First-principles data

At the PBEsol level, a chlorine substitutional on nitrogen (Cl_N) (site 3 of 3) in trigonal TaNbCN (space group P3m1) (1/12 substitution) shows a ΔE_sub of 4.9 eV.